Computed values

Formula  Symmetry  Functional  Result
tetragonal Ni1 Pd1 Sc1 Si3  I4/mmm  DFT-r2SCAN  formation energy -0.70 eV per atom
monoclinic Co1 I4 Rb2  P2₁/m  r2SCAN+U+rVV10  elastic constant (C46) -1.2 GPa
tetragonal Ni1 Zn1 Zr2  P4/mmm  DFT-r2SCAN  field gradient Vzz (Zr) -0.10 ×10²¹ V/m²; field gradient's asymmetry (Zr) 0.00; quadrupole coupling size (Zr) 0.432 MHz; highest NQR line (Zr) 0.130 MHz; field gradient Vzz (Ni) -1.13 ×10²¹ V/m²; field gradient's asymmetry (Ni) 0.00
AgInTeS  Cc  r2SCAN+rVV10  electron density of states mass 0.10 m_e; effective density of conduction states at 300 K 8e+17 per cm³; distance to the next conduction band 1.75 eV; hole mass 0.55 m_e; hole density of states mass 0.60 m_e; effective density of valence states at 300 K 1.2e+19 per cm³